First-principles data

We ran r²SCAN on wurtzite aluminum nitride (space group P63mc, no. 186) and found that its phonon thermal conductivity κ_ph in the direction where it is highest, from the Boltzmann equation with r2SCAN at 300 K is 349.59 W/mK.